First-principles data

Within PBEsol ΔSCF on r2SCAN+rVV10 geometries, a surface Zr atom (bonded to 6 O; 1.9 Å below the adsorbate-free surface's top heavy atom) beside reacted Ta(NMe2)5 (turned into C10H31N5Ta (with H from the slab, on O)) on OH-terminated m-ZrO$_{2}$($\bar{1}$11) (4.5 bridging OH nm⁻²) (surface coverage 0.75 nm⁻²) (remark: its lab check passed, but had no case like this; other products may be lower; less sure for a transition metal in a compound) is found to have a Zr 3d5/2 chemical shift referenced to the substrate's own Zr 3d5/2 line of 0.01 eV.